First-principles data

amorphous In-Ga-Zn-O (In:Ga:Zn = 2:1:3), Zn atom (bonded to 4 O; to 5 O without the defect; 2.26 Å from the defect) at an O vacancy holding two H (charge +2; as one H on metal and a hydroxyl; the missing O was bonded to 1 In and 2 Zn; nearest metals Zn at 1.9 Å, In at 2.2 Å, Zn at 2.4 Å, In at 3.1 Å and Zn at 3.6 Å) by r2SCAN (remark: such values missed their lab check; a learned potential made the glass) → quadrupole coupling C_Q of ⁶⁷Zn 45.4 MHz, field-gradient asymmetry η 0.23
hydroxylated α-Al2O3(0001) with 15.3 bridging OH/nm², reaction O-AlMe(OiPr)* + H2O → O-Al(OH)(OiPr)* + CH4 (co-reactant's ligand exchange; following O-H* + AlMe2(OiPr) → O-AlMe(OiPr)* + CH4; the grafted Al is bonded to one O and one OH of the surface), A = 1.37 nm² per surface cell by transition-state theory on ωB97M-V//r2SCAN+rVV10 (remark: r2SCAN+rVV10 missed its lab check on barriers) → log10 of the rate constant of crossing the barrier in s⁻¹ (from the adsorbed state, 300 °C) 5.8, log10 of the rate constant of crossing the barrier in s⁻¹ (from the adsorbed state, 400 °C) 6.8
the aqueous cleavage of the Ti-O bond of TiF3-OTi(OH)3 (a cluster model of TiO2) by acid hydrolysis with H3O⁺, 3 further explicit waters, etchant at 1 mol/L, hydrolysis by LC-ωPBE-D3(BJ)/SMD//B3LYP-D4 (remark: this method missed its lab check; probably too high, as the hydronium must stay beside the bond; includes the metal's uptake of water; the metal may hold too few waters; forms with a further bridge, which can be much lower, were left out) → Gibbs energy of the reactant complex relative to the separated reactants (25 °C) -4.9 kJ/mol, Gibbs energy of the transition state relative to the separated reactants (Ti-O breaks, 25 °C) 46.2 kJ/mol, Gibbs energy of the product complex relative to the separated reactants (25 °C) 39.0 kJ/mol
H/Ru(0001) (1 ML, fcc hollow), N atom (bonded to O, and to 3 Ru of the surface) of intact adsorbed NO, adsorbate coverage of 0.99 per nm² by r2SCAN ΔSCF on r2SCAN+rVV10 geometries (remark: a bond of the surface opens) → core-level N 1s binding energy (from the Fermi level, calibrated to one measured line) 399.91 eV
hydrolytic Si–N scission mediated by aqueous H3PO4 in a Si(NH2)2(OH)-NH2 cluster representing silicon nitride, 3 additional explicit water molecules, 1 M etchant, associative mechanism by B3LYP-D4/C-PCM (remark: this method missed its lab check; ωB97M-V's Si-N barriers are far below those from measured etch rates) → Gibbs energy rise at 25 °C (between the two points that set ωB97M-V's barrier) 26.5 kJ/mol
amorphous HfO2 with 6.7 OH per nm², reaction [C4H10O3P]H* + HfI4 → [C4H10O3P]HfI3* + HI at a full inhibitor layer of butylphosphonic acid (bound by BuPO3H2 + OH* → PC4H10O3* + H2O; 3.3 per nm²), 1.19 nm² cell, gas at 10 Pa by transition-state theory on r2SCAN+rVV10 (remark: not checked against measurements; from a constrained structure, not a true saddle; one patch of a glass that a learned potential made; the top may be a constrained point on the way into the layer; with estimated vibrations) → Arrhenius activation energy of the reaction from the adsorbed state (250 °C) 0.27 eV, log10 of the prefactor of the reaction from the adsorbed state in s⁻¹ (250 °C) 12.1, log10 of the rate constant of the reaction from the adsorbed state in s⁻¹ (250 °C) 9.5, log10 of the reverse rate constant in s⁻¹ (250 °C) 7.0, log10 of the reaction probability per collision (250 °C) -3.5
amorphous hydrogenated carbon (a-C:H) containing 36 at.% hydrogen (C96H54 model), reaction C=C + H2O → C(OH)-CH of one molecule with one C=C bond, at one 1.34 Å bond picked as typical, with the attacked C bonded to 1 H and 2 C, and the double bond's other C to 3 C at angles of 117° and 126° to the bond by transition-state theory on r2SCAN+rVV10 (remark: not checked against measurements; the glass is a bond-switching model; may be several orders of magnitude too high; no tunnelling or back reaction) → log10 of the rate constant in s⁻¹ (once the molecule is beside the bond, 25 °C) -25.2, log10 of the rate per bond in s⁻¹ (in equilibrium with the gas at 1 bar, 25 °C) -38.3
OH/H2O-terminated GaN(0001) (3:1, one ligand on every top Ga) after HF adsorption at 7.6 nm⁻², surface area of 1.05 nm² per cell by r2SCAN+rVV10 (remark: a rebuilt layer, which a real surface needn't reach; the polar slab has an unscreened field; the starting surface has a lower form) → shift of the vacuum level from the unmodified surface (against the potential deep in the slab) 0.84 eV
one CO2 molecule on a freestanding h-BN monolayer with one hydrogen-passivated nanopore (a six-atom hexagon removed, 6 rim atoms, one H per rim atom), chemisorbed by HSE06-D3(BJ) on r2SCAN+rVV10 geometries (remark: bonds of the sheet break open; the molecule pulls one of the sheet's atoms from its place; one such state, which may not be the lowest) → computed gap between the filled and empty levels at Γ (in a periodic sheet of 72 atoms) 5.45 eV
scission of SiHI* into SiH* and I* on the (011) face of PtSi terminated by Si (axes b < a < c) by r2SCAN+rVV10//rev-vdW-DF2 (remark: the same calculation in rev-vdW-DF2 missed its lab check) → activation barrier from the adsorbed reactant 0.09 eV
NbLiO3 (R3c, #161), LiNbO3-type phase, stretched in the [10-11] direction under uniaxial stress conditions by HSE06 on r2SCAN geometries (remark: the same calculation in r2SCAN missed its lab check; the structure may change to another form before the highest stress; in r2SCAN an instability sets in before the peak) → ideal tensile strength (estimated at r2SCAN's peak strain) 10.7 GPa
reaction Ni(CH2CHCH2)Cp(g) + 2 SiH3Cl(g) → NiSi2(s) + 4 C2H2(g) + 3 H2(g) + 2 HCl(g) by rev-vdW-DF2 (remark: this method missed its lab check, putting depositions too far uphill) → electronic reaction energy 8.28 eV, reaction free energy with each gas at 1 bar (200 °C) 3.73 eV, reaction free energy with each gas at 1 bar (300 °C) 2.90 eV, reaction free energy with each gas at 1 bar (400 °C) 2.07 eV
amorphous Ga-Zn oxide (Ga:Zn = 1:5), Zn atom (bonded to 4 O; 3.15 Å from the defect) at interstitial H (charge +1; as a hydroxyl; nearest metals Zn at 2.3 Å, Zn at 2.4 Å, Zn at 2.5 Å, Zn at 2.7 Å and Zn at 2.7 Å) by HSE06 on r2SCAN geometries (remark: such values missed their lab check; a learned potential made the glass; includes a lasting rearrangement of the glass) → quadrupole coupling C_Q of ⁶⁷Zn 15.7 MHz
gas-phase dissociation GeH3Et → GeH2Et + H by B2GP-PLYP-D3(BJ)//ωB97X-D3(BJ) (remark: not checked against measurements) → bond dissociation energy at 0 K 3.53 eV
amorphous TiO2 with 4.1 OH per nm², H2 adsorbed on a full inhibitor layer of ethanol (bound by EtOH + OH* → C2H5O* + H2O; 4.1 per nm²), 1.46 nm² cell by rev-vdW-DF2//r2SCAN+rVV10 (remark: r2SCAN+rVV10 missed its lab check on layers' densities and losses; one patch of a glass that a learned potential made) → molecular adsorption energy (negative if bound) -0.08 eV
amorphous In-Ga-Zn-O (In:Ga:Zn = 2:1:1), metal with a share of the trapped electrons at an O vacancy holding one H (charge -1; with two electrons trapped on metals) by LAK ΔSCF on r2SCAN geometries (remark: not checked against measurements; a learned potential made the glass; without the cell's charged background, about 0.2 eV higher per unit of positive charge; some sites may ionize in a larger cell; some sites aren't minima in HSE06; some sites include a lasting rearrangement of the glass; most sites are probably less stable than at charge +1) → core-level Ga 2p binding-energy shift (relative to its element's mean in the defect-free film, mean over 7 sites where that is Ga) -0.57 eV, core-level Ga 2p binding-energy shift (relative to its element's mean in the defect-free film, lowest of 7 sites where that is Ga) -1.13 eV, core-level Ga 2p binding-energy shift (relative to its element's mean in the defect-free film, highest of 7 sites where that is Ga) 0.04 eV
the aqueous cleavage of the Ge-Si bond of Ge(SiH3)(OH)2-SiH3 (a cluster model of SiGe) by water (helped by HF), 3 further explicit waters, etchant at 1 mol/L, direct path with no adduct by ωB97M-V/C-PCM//B3LYP-D4 (remark: this method missed its lab check; ωB97M-V's barriers for Ge and SiGe are far above those from measured etch rates) → Gibbs energy barrier at 25 °C (largest rise from the reactants or any minimum reached first) 165.9 kJ/mol, log10 of the Eyring rate per bond in s⁻¹ (25 °C, 1 mol/L of etchant) -16.3
PdZr2H2 (I4/mmm, #139), crystal structure from r2SCAN by r2SCAN + Boltzmann transport with a constant relaxation time (remark: this method missed its lab check on Hall coefficients for a constant mean free path) → ordinary weak-field Hall coefficient at 295 K (negative if electron-like) (field along a) -0.888 ×10⁻¹⁰ m³/C, ordinary weak-field Hall coefficient at 295 K (negative if electron-like) (field along c) 0.423 ×10⁻¹⁰ m³/C, ordinary weak-field Hall coefficient at 295 K (negative if electron-like) (averaged over directions) -0.451 ×10⁻¹⁰ m³/C
a-InGaO (In:Ga = 1:1), Ga atom (bonded to 4 O; 3.43 Å from the defect) at interstitial H (charge +1; as a hydroxyl; nearest metals Ga at 2.5 Å, Ga at 2.6 Å, In at 2.7 Å, In at 3.0 Å and In at 3.0 Å) by r2SCAN (remark: such values missed their lab check; a learned potential made the glass) → quadrupole coupling C_Q of ⁷¹Ga 16.1 MHz, field-gradient asymmetry η 0.31
5-layer stack of MoS2 in AbA CaC BcB CaC AbA stacking, stacking listed bottom to top, anions in uppercase by r2SCAN+rVV10 → lattice constant (fixed at the lone layer's) 3.171 Å, electrostatic potential step (vacuum above minus below) 0.0 mV, out-of-plane 2D polarization (positive upward) 0.000 pC/m
the gas-phase reaction Rh(acac)(chd) + NH3 → Rh(NH2)(chd) + Hacac, acac: acetylacetonato, chd: 1,3-cyclohexadiene by CCSD(T)//PBE0-D3(BJ) (remark: not checked against measurements) → reaction enthalpy at 298 K 137.1 kJ/mol
clean RuAl(110) slab, surface Ru atom (bonded to 6 Al and 4 Ru, and to S of the adsorbate; 0.2 Å above the adsorbate-free surface's top heavy atom) beside intact adsorbed thiophene, adsorbate coverage of 1.00 per nm² by PBEsol ΔSCF on r2SCAN+rVV10 geometries (remark: its lab check passed, but had no case like this; its calibration, in a metal, may not carry over; at best metastable, as a reacted form is lower) → core-level Ru 3d5/2 binding energy (from the Fermi level, calibrated to one measured line) 278.89 eV
monoclinic ZrO2(010) sandwiched between TiN(001) electrodes with an excess of 5.5 O atoms/nm², Ti atom (bonded to 3 O at 1.91 to 2.05 Å and 3 N at 1.97 to 2.21 Å; bonded to the added N; 0.9 Å outside the electrode's outer plane) at interstitial N (0.7 Å outside the electrode's outer plane) in a stack by LAK ΔSCF on r2SCAN geometries (remark: atoms' shifts narrowly missed their lab check; one small model of the interface; includes a wider rearrangement of the stack) → core-level Ti 2p binding-energy shift (relative to the same atom without the defect) -0.13 eV
α-cristobalite SiO2(101) with 4.9 Si-H per nm², reaction Si-H* + aniline → Si-NHPh* + H2, 1.63 nm² cell by rev-vdW-DF2//r2SCAN+rVV10 (remark: not checked against measurements) → reaction energy (from the separated reactants to the adsorbed products) -0.73 eV, reaction energy (from the separated reactants to the separated products) -0.67 eV, desorption energy of the gaseous product 0.06 eV